YAu4Ag (F-43m), neutral Ag vacancy, 24-atom cell, from the pure elements | LDA (remark: doubtful: it includes the strain energy of another functional's geometry) | energy of formation 1.3 eV
LaGa₂ (P6/mmm), neutral Ga vacancy, 24-atom simulation cell, Ga-rich chemical potentials | LDA (remark: doubtful: it includes the strain energy of another functional's geometry) | energy of formation 2.2 eV
In6P3As2Sb (P-4m2), neutral As-on-In antisite (site 1 of 3), 24-atom cell, from the pure elements | PBEsol (remark: doubtful) | energy of formation 1.7 eV
iron sesquioxide (Fe₂O₃) (R-3c), neutral Fe vacancy, 40-atom simulation cell, O-rich chemical potentials | PBEsol | energy of formation -1.8 eV